PbTi2SiO8 in P3m1, at 1 GPa by DFT (LDA) -> electron effective mass 0.74 m0
Mg2GeSiO6 in R3 by DFT (PBE) -> electron effective mass 0.40 m0
ordered Sn0.2Si0.8C in I-4m2, +1.5% biaxial strain in the (100) plane, other dimensions held by GFN1-xTB (tight binding) -> electron effective mass 0.45 m0
SnSi4Ge5 in I-4, +1.6% uniaxial strain along [001], other dimensions held by DFT (LDA) -> electron effective mass 0.26 m0
CSi2O6 in C222 by DFT (PBE) -> electron effective mass 0.55 m0
BiSb3Te6, sheet by DFT (PBEsol) -> electron effective mass 0.09 m0
hexagonal WO3 in P6/mmm, at 3 GPa by DFT (r2SCAN) -> electron effective mass 0.28 m0 [lab value: WO3 (P21/c) at ambient pressure: electron mass 0.9 m_e (298 K, approximate value)]
B2NP in Amm2, at 2 GPa by r²SCAN+D4 -> electron effective mass 0.42 m0
Y2ScAlO6 in P4/mmm by DFT (PBE) -> electron effective mass 0.51 m0
ordered AlSe0.75S0.25 in P3m1 by PBE+D3(BJ) -> electron effective mass 0.48 m0
HfZrSeS3O2, sheet, -2% biaxial strain in its plane by DFT (PBE) -> electron effective mass 0.81 m0
ordered Sn0.5Ge0.5O in P4mm by DFT (LDA) -> electron effective mass 0.24 m0